DFT results

crystal, space group, functional, magnetisation [T], spin polarisation at Fermi level [%]
tetragonal O₅PuRb₂, P4/mmm, r2SCAN meta-GGA, 0.14, -100